Computed values

formula & symmetry & case & theory & remark & result \\
\hline
t-ZrO$_2$ (112) slab in vacuum (P42/nmc, 8 cation layers) & - & indexed in a 3.6 × 3.6 × 5.2 Å basis, double-sided replacement of oxygen with NH, 3 per side per 37 Å² cell & r²SCAN+rVV10 & the same calculation in HSE06 missed its lab check; sensitive to the arrangement of H; the k-mesh can miss a band edge & bulk-referenced ionization potential (average of the two surfaces) 5.57 eV \\
the reaction CHCHCHCHCHCH* → CHCHCHCHCHC* + H* on Co(0001) & - & - & harmonic transition-state theory on RPBE//rev-vdW-DF2 & - & log10(k$_1$/s⁻¹), forward step, T = 200 °C 8.6; log10(k$_1$/s⁻¹), forward step, T = 300 °C 9.4; log10(k$_1$/s⁻¹), forward step, T = 400 °C 10.0; log10 of the reverse reaction rate per site in s⁻¹ at unit coverages and 300 °C 8.9 \\
α-Al2O3 & R-3c & Au on Al's site, charge +2, atom: Al with 6 O at 1.80 to 2.10 Å, 2.8 Å from the defect & r²SCAN ΔSCF & such values missed their lab check, which had only other elements & Al 2p core-level shift relative to the perfect crystal 1.22 eV; initial-state contribution to the Al 2p core-level shift relative to the perfect crystal 1.28 eV; ΔE$_B$(Al 2p) due to final-state effects (vs. the pristine host) -0.06 eV \\
splitting of surface-bound TaI into adsorbed tantalum and iodine atoms on Al-terminated Al$_3$Ta(110) & - & - & r²SCAN+rVV10//rev-vdW-DF2 & the same calculation in rev-vdW-DF2 missed its lab check & E$_{TS}$ − E$_{IS}$, with the adsorbed reactant as initial state 0.98 eV \\
SiO$_2$(101) (α-cristobalite, 4.9 single silanols/nm²) & - & band of the bend of OH bonded to Hf (mixed with the torsion of OH bonded to Si; Hf-O stretch of OH bonded to Hf; one mode per cell) at the reacting site after the step Hf-O-H* + ZrCl4 → Hf-O-ZrCl3* + HCl (earlier: HfCl4 binds at O-H and loses Cl as HCl, then H2O replaces the grafted group's Cl with OH, releasing HCl (three times)), simulation cell of 1.6 nm² & rev-vdW-DF2 & such values missed their lab check in r2SCAN+rVV10; the product may have lower forms & harmonic vibrational frequency 468 cm^-1 \\
amorphous 10:1:1 indium-gallium-zinc oxide & - & O atom (bonded to 3 In at 2.06 to 2.15 Å), quenched structure 1, no defects & r2SCAN & such values missed their lab check; a learned potential made the glass & electric quadrupole coupling constant C_Q of the O-17 nucleus 2.53 MHz; EFG tensor asymmetry 0.78 \\
gaseous SiH2 & - & name: silylene & PBE0-D3(BJ)//ωB97X-D3(BJ) & this method's mean absolute error is over its lab check's limit & electron affinity (adiabatic) 1.24 eV \\
Si dangling bond (backed by three N) with added OH near the interface of Si3N4 on the polar faces of GaN & - & interface 2 between GaN (N face, (000$\bar{1}$)) and amorphous Si$_3$N$_4$, 1.0 Å into the Si$_3$N$_4$ & HISS & one site in one model; the site was built around H, so may be tight; a lower structure may be missing; not checked against measurements & OH binding energy (positive = bound) vs. the free radical, charge state 0 before and after 5.73 eV; binding energy (positive if bound) relative to a free OH radical (Fermi level at the VBM of GaN) 2.37 eV; binding energy (positive if bound) relative to a free OH radical (Fermi level at mid-gap of GaN) 4.39 eV; binding energy (positive if bound) relative to a free OH radical (Fermi level at the CBM of GaN) 5.46 eV \\